Calculated properties

ferroelectric o-phase (Pca21) Hf0.5Zr0.5O2 (001) layer between two grounded N-terminated TiN (111) contacts, 8 cation planes thick, ordered alloy, rock-salt TiN strained to fit the film, abrupt single-domain model, polarization counted from cubic fluorite, with 1 O added for each outermost cation at its top interface, polarized toward the top interface / PBEsol with a finer k-mesh on r2SCAN+rVV10 geometries (remark: not checked against measurements; an electrode reconstructed; an electrode reconstructed in the reference capacitor; includes any change in the interface's reconstruction) / formation energy of the O-rich interface from the stoichiometric one, referenced to O2 at 0 K without correction -2.42 eV per O added
a shorted capacitor of polar (Pca21) Hf0.5Zr0.5O2 (111) between Rh(111) electrodes, 6 cation planes thick, ordered alloy, fcc Rh strained to fit the film, abrupt single-domain model, polarization counted from cubic fluorite, with 1 O added for each outermost cation at its top interface, polarized toward the top interface / spin-polarized r2SCAN+rVV10 on geometries relaxed without spin (remark: not checked against measurements; includes any change in the interface's reconstruction) / formation energy of the O-rich interface from the stoichiometric one, referenced to O2 at 0 K without correction -1.96 eV per O added
zero-bias MIM junction of FE HfO2(001) (Pca2_1) with W(110) on both sides, 8 cation planes thick, bcc W strained to fit the film, abrupt single-domain model, polarization counted from cubic fluorite, with 1/2 O added for each outermost cation at its top interface, polarized away from the top interface / r2SCAN+rVV10 (remark: not checked against measurements; includes any change in the interface's reconstruction) / formation energy of the O-rich interface from the stoichiometric one, referenced to O2 at 0 K without correction -4.23 eV per O added
ferroelectric o-phase (Pca21) Hf0.5Zr0.5O2 (001) layer between two grounded O-terminated IrO2 (100) contacts, 8 cation planes thick, ordered alloy, rutile IrO2 strained to fit the film, abrupt single-domain model, polarization counted from cubic fluorite, with 1 O added for each outermost cation at its top interface, polarized toward the top interface / RPBE on r2SCAN+rVV10 geometries (remark: not checked against measurements; the reference film became distorted at an interface; includes any change in the interface's reconstruction) / formation energy of the O-rich interface from the stoichiometric one, referenced to O2 at 0 K without correction 0.15 eV per O added